Relaxed structures from a DFT study of interstitial H next to interstitial H in BN (F-43m)

They can include metastable forms, forms that only their symmetry keeps from distorting, and reference structures, such as a clean host or a free molecule. Many lattices were held, and may come from another functional. Learned potentials proposed many of the starting structures, and made any amorphous part.

A supercell with the defect (48 B, 2 H and 48 N atoms), relaxed in r2SCAN:
98
Lattice="7.2196 -3.6098 3.6098 7.2196 -1.8049 -5.4147 0 9.0245 -1.8049" pbc="T T T"
B 7.219 -1.803 -5.413
B 7.215 1.804 -5.436
B 9.024 3.607 -5.413
B 7.216 5.412 -5.418
B 10.829 5.412 -5.413
B 5.408 7.199 -5.419
N 6.309 0.898 -4.584
N 8.126 -0.917 -4.528
N 9.931 0.905 -4.516
N 8.12 2.704 -4.513
N 6.317 4.514 -4.517
N 9.928 4.508 -4.513
N 4.505 6.308 -4.51
N 8.123 6.308 -4.514
B 5.373 1.821 -3.655
B 9.021 -1.809 -3.61
B 7.225 -0.035 -3.646
B 10.824 0.001 -3.612
B 9.027 1.809 -3.612
B 12.632 1.804 -3.613
B 7.22 3.613 -3.613
B 10.83 3.611 -3.61
B 5.412 5.41 -3.608
B 9.023 5.412 -3.614
B 3.613 7.215 -3.6
H 6.231 0.814 -2.796
N 6.28 2.747 -2.75
N 11.725 -2.709 -2.718
N 6.308 -0.972 -2.713
N 9.922 -0.905 -2.713
N 13.536 -0.896 -2.717
N 4.452 0.905 -2.717
N 8.162 0.867 -2.745
N 11.729 0.905 -2.712
N 9.927 2.713 -2.7
N 13.535 2.699 -2.714
N 4.512 4.512 -2.704
N 8.128 4.51 -2.7
N 11.732 4.512 -2.711
N 2.733 6.317 -2.674
N 6.318 6.307 -2.7
B 6.858 1.447 -2.168
B 12.629 -3.613 -1.828
B 7.213 -1.826 -1.807
B 10.814 -1.805 -1.821
B 5.377 -0.038 -1.794
B 9.023 -0.001 -1.804
B 12.628 0.005 -1.815
B 3.593 1.808 -1.809
B 10.824 1.805 -1.803
B 1.806 3.612 -1.807
B 5.416 3.611 -1.805
B 9.067 3.653 -1.791
B 3.621 5.414 -1.789
B 7.222 5.411 -1.801
B 1.81 7.224 -1.788
H 7.703 2.254 -1.33
N 9.919 -2.706 -0.913
N 4.496 -0.923 -0.891
N 8.116 -0.902 -0.907
N 11.707 -0.894 -0.929
N 2.707 0.908 -0.897
N 6.279 0.863 -0.863
N 9.923 0.911 -0.896
N 0.908 2.708 -0.91
N 4.516 2.705 -0.907
N 2.711 4.51 -0.899
N 6.329 4.507 -0.896
N 9.948 4.533 -0.897
N 0.905 6.316 -0.901
N 4.521 6.311 -0.892
N 8.26 2.84 -0.764
B 10.819 -3.6 -0.005
B 5.415 -1.813 0.008
B 9.02 -1.802 -0.006
B 3.604 0 0.006
B 7.219 -0.001 0.004
B 10.821 0.004 -0.002
B 1.805 1.806 -0.003
B 5.412 1.807 0.002
B 3.611 3.608 -0.001
B 7.234 3.652 0.044
B 5.418 5.411 0.003
B 9.069 1.818 0.051
N 8.126 -2.707 0.902
N 2.709 -0.904 0.91
N 6.32 -0.906 0.906
N 9.921 -0.896 0.898
N 4.509 0.904 0.904
N 8.127 0.911 0.903
N 6.326 2.713 0.9
N 4.514 4.509 0.902
N 8.129 4.534 0.927
B 9.03 -3.596 1.812
B 7.22 -1.807 1.804
B 5.411 0.001 1.801
B 7.219 1.81 1.803
N 6.319 -2.715 2.701

A supercell with the defect (48 B, 2 H and 48 N atoms), relaxed in HSE06:
98
Lattice="7.2196 -3.6098 3.6098 7.2196 -1.8049 -5.4147 0 9.0245 -1.8049" pbc="T T T"
B 7.219 -1.803 -5.412
B 7.215 1.804 -5.437
B 9.024 3.607 -5.413
B 7.216 5.412 -5.418
B 10.829 5.412 -5.413
B 5.407 7.198 -5.42
N 6.309 0.898 -4.583
N 8.126 -0.917 -4.528
N 9.93 0.905 -4.515
N 8.12 2.704 -4.514
N 6.317 4.514 -4.517
N 9.928 4.508 -4.513
N 4.506 6.308 -4.51
N 8.123 6.308 -4.514
B 5.373 1.82 -3.655
B 9.021 -1.809 -3.61
B 7.225 -0.035 -3.647
B 10.824 0.001 -3.612
B 9.027 1.808 -3.612
B 12.632 1.804 -3.613
B 7.22 3.613 -3.614
B 10.83 3.611 -3.61
B 5.412 5.41 -3.608
B 9.023 5.412 -3.614
B 3.613 7.215 -3.6
H 6.226 0.81 -2.801
N 6.28 2.745 -2.75
N 11.725 -2.709 -2.718
N 6.308 -0.971 -2.713
N 9.921 -0.904 -2.713
N 13.536 -0.896 -2.717
N 4.452 0.905 -2.717
N 8.159 0.867 -2.745
N 11.728 0.905 -2.712
N 9.927 2.713 -2.7
N 13.535 2.699 -2.714
N 4.513 4.512 -2.704
N 8.128 4.51 -2.7
N 11.732 4.512 -2.711
N 2.734 6.317 -2.673
N 6.318 6.307 -2.7
B 6.853 1.444 -2.172
B 12.628 -3.614 -1.828
B 7.213 -1.826 -1.807
B 10.814 -1.805 -1.821
B 5.377 -0.038 -1.795
B 9.023 -0.001 -1.804
B 12.628 0.004 -1.815
B 3.593 1.808 -1.809
B 10.825 1.805 -1.803
B 1.806 3.612 -1.807
B 5.415 3.611 -1.805
B 9.068 3.654 -1.79
B 3.622 5.414 -1.789
B 7.222 5.411 -1.8
B 1.811 7.225 -1.788
H 7.709 2.256 -1.325
N 9.918 -2.706 -0.913
N 4.496 -0.923 -0.891
N 8.116 -0.902 -0.907
N 11.706 -0.894 -0.93
N 2.707 0.908 -0.897
N 6.279 0.864 -0.866
N 9.923 0.912 -0.896
N 0.908 2.708 -0.91
N 4.515 2.706 -0.907
N 2.711 4.51 -0.899
N 6.329 4.507 -0.896
N 9.949 4.534 -0.896
N 0.905 6.316 -0.901
N 4.522 6.311 -0.892
N 8.262 2.842 -0.762
B 10.819 -3.6 -0.006
B 5.416 -1.813 0.008
B 9.02 -1.802 -0.005
B 3.605 0 0.006
B 7.219 -0.001 0.003
B 10.821 0.004 -0.003
B 1.805 1.806 -0.002
B 5.412 1.807 0.002
B 3.611 3.608 -0.001
B 7.234 3.652 0.045
B 5.419 5.41 0.003
B 9.071 1.819 0.052
N 8.126 -2.707 0.903
N 2.709 -0.903 0.91
N 6.32 -0.906 0.906
N 9.921 -0.896 0.898
N 4.509 0.905 0.904
N 8.127 0.911 0.903
N 6.326 2.713 0.9
N 4.514 4.509 0.902
N 8.13 4.534 0.927
B 9.03 -3.596 1.812
B 7.22 -1.807 1.804
B 5.411 0.001 1.801
B 7.22 1.81 1.803
N 6.319 -2.715 2.701

A supercell with the defect (48 B, 2 H and 48 N atoms), relaxed in PBEsol:
98
Lattice="7.2196 -3.6098 3.6098 7.2196 -1.8049 -5.4147 0 9.0245 -1.8049" pbc="T T T"
B 7.218 -1.803 -5.413
B 7.216 1.805 -5.437
B 9.024 3.607 -5.413
B 7.216 5.413 -5.418
B 10.829 5.412 -5.414
B 5.407 7.198 -5.42
N 6.309 0.899 -4.584
N 8.127 -0.917 -4.528
N 9.93 0.905 -4.515
N 8.12 2.705 -4.514
N 6.317 4.514 -4.517
N 9.928 4.508 -4.513
N 4.505 6.308 -4.51
N 8.123 6.309 -4.514
B 5.373 1.821 -3.655
B 9.021 -1.809 -3.61
B 7.225 -0.035 -3.646
B 10.824 0.001 -3.611
B 9.028 1.809 -3.612
B 12.632 1.804 -3.613
B 7.22 3.614 -3.614
B 10.83 3.611 -3.61
B 5.412 5.411 -3.608
B 9.023 5.412 -3.614
B 3.612 7.215 -3.6
H 6.221 0.805 -2.806
N 6.279 2.746 -2.751
N 11.725 -2.709 -2.717
N 6.309 -0.972 -2.713
N 9.921 -0.904 -2.713
N 13.536 -0.895 -2.717
N 4.452 0.906 -2.717
N 8.161 0.866 -2.746
N 11.728 0.905 -2.712
N 9.927 2.713 -2.7
N 13.535 2.7 -2.715
N 4.513 4.512 -2.704
N 8.128 4.51 -2.7
N 2.734 6.318 -2.673
N 6.318 6.307 -2.7
B 6.858 1.45 -2.166
B 12.628 -3.614 -1.828
B 7.214 -1.826 -1.806
B 10.814 -1.805 -1.821
B 5.376 -0.038 -1.795
B 9.024 -0.001 -1.803
B 12.628 0.005 -1.815
B 3.593 1.809 -1.808
B 10.824 1.805 -1.803
B 1.806 3.612 -1.807
B 5.416 3.612 -1.804
B 9.067 3.653 -1.791
B 3.622 5.414 -1.788
B 7.222 5.412 -1.8
B 1.811 7.225 -1.788
H 7.704 2.241 -1.334
N 11.732 -4.512 -0.906
N 9.919 -2.706 -0.914
N 4.496 -0.923 -0.89
N 8.117 -0.902 -0.906
N 11.706 -0.893 -0.93
N 2.708 0.908 -0.897
N 6.279 0.863 -0.864
N 9.923 0.912 -0.896
N 0.908 2.708 -0.91
N 4.516 2.706 -0.906
N 2.711 4.51 -0.899
N 6.329 4.507 -0.896
N 9.949 4.534 -0.896
N 0.905 6.317 -0.901
N 4.522 6.311 -0.891
N 8.263 2.843 -0.762
B 10.819 -3.6 -0.006
B 5.416 -1.813 0.008
B 9.02 -1.802 -0.005
B 3.604 0 0.006
B 7.22 -0.001 0.004
B 10.821 0.005 -0.002
B 1.805 1.807 -0.002
B 5.412 1.807 0.003
B 3.611 3.608 -0.001
B 7.233 3.651 0.043
B 5.419 5.41 0.003
B 9.07 1.818 0.052
N 8.126 -2.707 0.903
N 2.709 -0.903 0.91
N 6.32 -0.905 0.906
N 9.921 -0.895 0.898
N 4.51 0.905 0.904
N 8.127 0.911 0.903
N 6.326 2.713 0.9
N 4.514 4.51 0.902
N 8.13 4.534 0.927
B 9.03 -3.597 1.812
B 7.22 -1.807 1.804
B 5.411 0.001 1.802
B 7.219 1.81 1.803
N 6.32 -2.715 2.701

A supercell with the defect (48 B, 2 H and 48 N atoms), relaxed in RPBE:
98
Lattice="7.2196 -3.6098 3.6098 7.2196 -1.8049 -5.4147 0 9.0245 -1.8049" pbc="T T T"
B 7.218 -1.803 -5.412
B 7.216 1.805 -5.437
B 9.024 3.607 -5.413
B 7.216 5.413 -5.418
B 10.829 5.412 -5.414
B 5.407 7.199 -5.42
N 6.309 0.899 -4.584
N 8.126 -0.917 -4.528
N 9.93 0.905 -4.516
N 8.12 2.705 -4.514
N 6.317 4.514 -4.517
N 9.928 4.508 -4.513
N 4.505 6.308 -4.51
N 8.123 6.308 -4.514
B 5.374 1.82 -3.654
B 9.021 -1.808 -3.61
B 7.224 -0.034 -3.645
B 10.824 0.001 -3.611
B 9.028 1.809 -3.613
B 12.632 1.804 -3.613
B 7.22 3.614 -3.614
B 10.83 3.611 -3.61
B 5.412 5.41 -3.608
B 9.023 5.412 -3.614
B 3.613 7.215 -3.6
H 6.225 0.809 -2.802
N 11.725 -2.709 -2.717
N 6.309 -0.972 -2.713
N 9.922 -0.904 -2.713
N 13.536 -0.895 -2.717
N 4.452 0.906 -2.717
N 8.163 0.867 -2.745
N 11.728 0.905 -2.712
N 6.28 2.748 -2.75
N 9.927 2.713 -2.701
N 13.535 2.699 -2.715
N 4.512 4.512 -2.704
N 8.128 4.51 -2.701
N 2.733 6.317 -2.674
N 6.318 6.307 -2.7
B 6.858 1.449 -2.166
B 12.628 -3.614 -1.828
B 7.214 -1.826 -1.806
B 10.815 -1.805 -1.821
B 5.377 -0.037 -1.795
B 9.024 -0.001 -1.803
B 12.628 0.005 -1.815
B 3.593 1.809 -1.808
B 10.824 1.805 -1.803
B 1.806 3.612 -1.807
B 5.415 3.612 -1.804
B 9.067 3.653 -1.792
B 3.622 5.414 -1.789
B 7.222 5.411 -1.8
B 1.81 7.224 -1.788
H 7.702 2.247 -1.333
N 11.732 -4.512 -0.906
N 9.919 -2.706 -0.914
N 4.497 -0.923 -0.891
N 8.117 -0.902 -0.906
N 11.706 -0.894 -0.93
N 2.708 0.908 -0.897
N 6.28 0.864 -0.862
N 9.923 0.911 -0.896
N 0.908 2.708 -0.91
N 4.516 2.706 -0.906
N 2.711 4.51 -0.899
N 6.329 4.507 -0.896
N 9.949 4.533 -0.896
N 0.905 6.316 -0.901
N 4.522 6.311 -0.892
N 8.26 2.84 -0.765
B 10.819 -3.6 -0.006
B 5.416 -1.813 0.008
B 9.02 -1.802 -0.005
B 3.605 0 0.006
B 7.22 -0.001 0.004
B 10.822 0.004 -0.002
B 1.805 1.807 -0.002
B 5.412 1.807 0.003
B 3.611 3.608 -0.001
B 7.232 3.651 0.043
B 5.419 5.41 0.003
B 9.069 1.817 0.051
N 8.126 -2.707 0.903
N 2.709 -0.903 0.91
N 6.32 -0.906 0.906
N 9.921 -0.895 0.898
N 4.509 0.905 0.904
N 8.127 0.911 0.903
N 6.325 2.713 0.9
N 4.514 4.51 0.902
N 8.13 4.534 0.927
B 9.03 -3.597 1.812
B 7.22 -1.807 1.804
B 5.411 0.001 1.802
B 7.219 1.81 1.803
N 6.32 -2.715 2.701
